{"formula": "hydroxylated α-Al2O3(0001), with 15.3 bridging OH per nm²", "case": "reaction O-H* + InCp → O-In* + CpH (first ligand exchange), computational cell spanning 1.37 nm^2", "xc": "transition-state theory on HSE06-D3(BJ)//r²SCAN+rVV10", "remark": "r2SCAN+rVV10 missed its lab check on barriers", "log10 of the rate constant of crossing the barrier in s⁻¹ (from the adsorbed state, 300 °C)": 2.1, "log10 of the rate constant of crossing the barrier in s⁻¹ (from the adsorbed state, 400 °C)": 3.7}
{"formula": "a-In–Ga–Zn–O with cation ratio In:Ga:Zn = 4:1:1", "case": "In atom (bonded to 6 O; 3.70 Å from the defect) at interstitial H (charge +1; as a hydroxyl; nearest metals In at 2.4 Å, In at 2.6 Å, In at 2.7 Å, Ga at 2.8 Å and Ga at 2.8 Å)", "xc": "r²SCAN", "remark": "not checked against measurements; a learned potential made the glass; includes a lasting rearrangement of the glass; without the cell's charged background, about 0.2 eV higher per unit of positive charge; with the core hole its sign may differ", "initial-state In 1s binding-energy shift (relative to its element's mean in the defect-free film) [eV]": -0.03, "initial-state In 1s binding-energy shift (relative to the same atom without the defect) [eV]": 0.07}
{"formula": "zinc-blende ZnS", "sg": "F-43m", "case": "interstitial Al", "xc": "DD-RSH-CAM", "remark": "this charge state isn't settled", "distance from the Al atom to its nearest neighbour, S (charge -1) [Å]": 2.24}
{"formula": "a-GaZnO (Ga:Zn = 5:1)", "case": "Ga atom (with a share of the trapped electrons; neighbours O at 1.86, 1.87 and 1.94 Å; nearest metal Ga at 2.41 Å; 3.94 Å from the defect) at interstitial H (charge -1; as a hydroxyl; nearest metals Ga at 2.4 Å, Ga at 2.5 Å, Ga at 2.6 Å, Ga at 3.1 Å and Ga at 3.2 Å)", "xc": "HSE06 on r²SCAN geometries", "remark": "such values missed their lab check; a learned potential made the glass; metals trap two of the electrons; includes a lasting rearrangement of the glass", "quadrupole coupling C_Q of ⁷¹Ga [MHz]": -19.0, "field-gradient asymmetry η": 0.32}
{"formula": "monoclinic HfO2", "sg": "P21/c", "case": "F on O's site next to Sc on Hf's site, charge -1, spin 1/2, on the O site with 3 Hf at a mean 2.08 Å, about C1 symmetry, nucleus: Hf with 7 O at 2.04 to 2.24 Å, 3.54 Å from the atom with the most spin", "xc": "PBEsol on HSE06 geometries", "net spin on the atom (in its Voronoi cell) [electrons]": 0.015}
{"formula": "ZnO", "case": "S–Li complex (S_O–Li_Zn), charge 0, spin 1/2, about Cs symmetry, nucleus: Li with 3 O at 1.87 to 1.88 Å and 1 S at 2.43 Å, part of the defect, 2.43 Å from the atom with the most spin", "xc": "HSE", "remark": "this charge is never the stable one", "net p spin on the atom (in its PAW sphere) [electrons]": 0.001}
{"formula": "reaction Al(CH3CH(CH2)CH3)3* → Al(CH3CH(CH2)CH3)2* + CH3CH(CH2)CH3* on Al-terminated RuAl(100) precovered with 1.9 Me-amd per nm²", "case": "1.61 nm² cell, Me-amd: N,N'-dimethylacetamidinate", "xc": "rev-vdW-DF2", "remark": "this method missed its lab check on clean surfaces' barriers; the barrier may be far too high, as the path may not begin at the reactant's lowest pose; the saddle has no imaginary mode on a rigid slab; the clean surface was searched harder than the layer", "energy of the transition state less that on the clean surface, both relative to the gas [eV]": 0.23}
{"formula": "ZnTe", "case": "Ge at the Zn position (Ge_Zn), uncharged defects, concentration 1×10^20 cm^-3", "xc": "PBEsol (partly with r²SCAN force constants) + T-matrix and Boltzmann transport", "remark": "the same calculation in r2SCAN missed its lab check; from a small supercell, whose images affect the defect strongly", "mean phonon-defect scattering rate from the mass change alone (0.5 THz) [ns⁻¹]": 0.00034, "mean phonon-defect scattering rate from the mass change alone (1 THz) [ns⁻¹]": 0.011, "mean phonon-defect scattering rate from the mass change alone (1.5 THz) [ns⁻¹]": 0.21, "mean phonon-defect scattering rate from the mass change alone (2 THz) [ns⁻¹]": 0.23}